First-principles data

trigonal SrAlGeH in #156 by DFT (PBE) => calculated density 3.98 g/cc, energy relative to competing phases -55 meV/atom, atomisation energy per atom 3.27 eV per atom
monoclinic CdZnB2O5 in #7 by r2SCAN meta-GGA => calculated density 4.92 g/cc, energy relative to competing phases 53 meV/atom, atomisation energy per atom 5.32 eV per atom
orthorhombic Na2Mo5O14 in #71, non-spin-polarized by r2SCAN meta-GGA => ΔEf -2.10 eV per atom
orthorhombic ordered Cs0.5Na0.5F in #63 by r2SCAN meta-GGA => calculated density 3.90 g/cc, energy relative to competing phases 62 meV/atom, atomisation energy per atom 3.72 eV per atom
tetragonal RbMnAs in #129 by HSE06 hybrid DFT => calculated band gap 1.71 eV
tetragonal Ti3Co4Rh2Sn3 in #139 by r2SCAN meta-GGA => calculated density 8.95 g/cc, energy relative to competing phases 9 meV/atom, atomisation energy per atom 4.97 eV per atom, density of states at the Fermi level 0.33 per eV per atom
triclinic PtBrCl in #2 by DD-r2SCANH with spin-orbit coupling => DD-r2SCANH minimum direct gap minus fundamental gap 0.35 eV
tetragonal KInAt4 in #121 by r2SCAN meta-GGA => net magnetic moment μ 0.00 μB/atom
orthorhombic Li2HfS3 in #71 by DD-RSH-CAM with spin-orbit coupling => calculated Eg^dir − Eg (DD-RSH-CAM) 0.06 eV
monoclinic Ca2SnVO6 in #14 by r2SCAN+U => highest magnetic moment on any atom 0.80 μ_B, magnetisation μ0M 0.10 T, E(lowest non-FM order) − E(FM) 2 meV per magnetic atom
trigonal Rb4Fe4O7Cl2 in #147 by DFT (PBE) => net magnetic moment μ 0.00 μB/atom
YCuZn3Te5 in P3m1 by r2SCAN meta-GGA => net magnetic moment μ 0.00 μB/atom
O3-type NaRuO2 by r2SCAN+rVV10 (remark: the magnetic order is undecided) => net magnetic moment μ 0.25 μB/atom
trigonal CsTaCl6 in #149 by r2SCAN meta-GGA => net magnetic moment μ 0.00 μB/atom
monoclinic BeTi(PO4)2 in #5 by r2SCAN meta-GGA => calculated band gap 3.59 eV
rhombohedral NaLuSe2 in #166 by HSE06 hybrid DFT => cell volume per atom 24.9 Å³ per atom